bare Cu(100), ordered monolayer of the thiol C4H10S (R-SH → RS* + ½ H2, R = butyl), 3.94 molecules per nm², 1 per cell; r²SCAN+rVV10 on rev-vdW-DF2 geometries (remark: not checked against measurements; without the metal adatoms that real thiolates bind); reaction energy per molecule relative to the uncoated surface and gas-phase molecules (negative = favorable): -1.99 eV